Simulation summary

We ran r2SCAN meta-GGA on Be3H4F2 (space group C2) and found that its formation energy is -1.19 eV per atom. We ran HSEsol on CsMg4Bi3 (space group P4/mmm) and found that its theoretical least direct gap is 1.25 eV, its density is 5.42 g/cm³ and its energy above competing phases is -47 meV/atom. When RhNiF8 (space group P-1, triclinic) is calculated with r2SCAN+U, the volume is 12.2 Å³ per atom. When IrSr2H5 (space group P4/nmm, tetragonal) is calculated with r2SCAN meta-GGA, the formation energy is -0.70 eV per atom.